{"formula": "Ti-Bi compound Ti5Bi", "sg": "#65", "xc": "r2SCAN+rVV10", "maximum magnetic moment on an individual atom [μ_B]": 1.21, "spontaneous magnetization [T]": 0.00, "Fermi-level spin polarization magnitude [%]": 0.00, "FM stabilisation energy against the most favourable competing order [meV per magnetic atom]": -48}
{"formula": "Al2VO5", "sg": "Cmcm", "xc": "r2SCAN+U", "remark": "the magnetic order is undecided", "maximum magnetic moment on an individual atom [μ_B]": 0.79, "spontaneous magnetization [T]": 0.15, "FM stabilisation energy against the most favourable competing order [meV per magnetic atom]": 0.0}
{"formula": "cubic perovskite strontium chromite", "xc": "r²SCAN", "maximum magnetic moment on an individual atom [μ_B]": 1.59, "spontaneous magnetization [T]": 0.00, "Fermi-level spin polarization magnitude [%]": 0.00, "FM stabilisation energy against the most favourable competing order [meV per magnetic atom]": -79, "experiment": "SrCrO3 (tetragonal perovskite, P4/mmm): ordered moment 0.8 μB (for Cr, minority tetragonal phase)"}
{"formula": "AgCu6VMo5O24", "sg": "#1", "xc": "r2SCAN+U", "remark": "the magnetic order is undecided", "maximum magnetic moment on an individual atom [μ_B]": 0.75, "spontaneous magnetization [T]": 0.05, "FM stabilisation energy against the most favourable competing order [meV per magnetic atom]": -1}
{"formula": "spinel cadmium chromium selenide", "xc": "r2SCAN+rVV10", "maximum magnetic moment on an individual atom [μ_B]": 2.93, "spontaneous magnetization [T]": 0.45, "FM stabilisation energy against the most favourable competing order [meV per magnetic atom]": 16, "experiment": "saturation magnetisation 0.45 T (extrapolated to 0 K)"}
{"formula": "wolframite-type manganese molybdate", "sg": "#13", "xc": "HSE", "maximum magnetic moment on an individual atom [μ_B]": 4.15, "spontaneous magnetization [T]": 0.00, "FM stabilisation energy against the most favourable competing order [meV per magnetic atom]": -13}
{"formula": "Sr2OsTaO6 (strontium osmium tantalum oxide)", "sg": "#12", "xc": "r²SCAN", "maximum magnetic moment on an individual atom [μ_B]": 0.53, "spontaneous magnetization [T]": 0.09, "Fermi-level spin polarization magnitude [%]": 100, "FM stabilisation energy against the most favourable competing order [meV per magnetic atom]": 39}
{"formula": "Y2CuGe4O12", "sg": "P-1", "xc": "r2SCAN+U", "remark": "the magnetic order is undecided", "maximum magnetic moment on an individual atom [μ_B]": 0.74, "spontaneous magnetization [T]": 0.05, "FM stabilisation energy against the most favourable competing order [meV per magnetic atom]": 0.0}